First-principles data

Formula, Symmetry, System, Functional, Calculated band gap [eV]
CsRbSbF5, Amm2, +0.8% biaxial strain in the (100) plane, optB88-vdW, 4.76